Calculations on a 2D slab of YHBrI (P6<sub>3</sub>mc, #186) (3-layer) with HSE06+D3 (remark: doubtful) yield an ionization energy of 6.3 eV.

With r2SCAN, we obtain for Bi<sub>2</sub>SrO<sub>6</sub> (10-11) (P6<sub>3</sub>/mcm, #193) (6.6 Å thick film) an ionization energy of 7.1 eV.

Calculations on TlLi<sub>2</sub>Cl<sub>3</sub> (010) (Immm, #71) (7.7 Å thick film) with mBEEF yield an ionization energy of 6.8 eV.

With TASK, we obtain for the (11-20) surface of Li2Ba2SbBi (P-6m2) (9.8 Å film) an ionization energy of 3.0 eV.

Calculations on the (010) surface of Lu2ZrO5 (Cmcm) (10.9 Å film) with PBEsol yield an ionization energy of 6.3 eV.

With PBEsol, we obtain for the (11-20) surface of CsSrBiBr6 (P312) (7.6 Å film) an ionization energy of 6.4 eV.

Calculations on HgMgSe<sub>2</sub> (010) (Cm, #8) (8.6 Å thick film) with HSE06 yield an ionization energy of 6.4 eV.

With r2SCAN, we obtain for SnAuSbTe<sub>3</sub> (010) (P2<sub>1</sub>/m, #11) (4.3 Å thick film) an ionization energy of 5.0 eV.

Calculations on TlPbCsBr<sub>6</sub> (11-20) (P312, #149) (11.3 Å thick film) with PBEsol yield an ionization energy of 6.4 eV.

With HSE06, we obtain for alpha-RuP<sub>4</sub> (010) (P2<sub>1</sub>/c, #14) (7.0 Å thick film) an ionization energy of 5.6 eV.

With r2SCAN+D4, we obtain for the (11-20) surface of RbK2Bi (P-6m2) (9.3 Å film) an ionization energy of 2.7 eV.

With HISS, we obtain for SnZnPSb (010) (Cc, #9) (12.7 Å thick film) an ionization energy of 5.3 eV.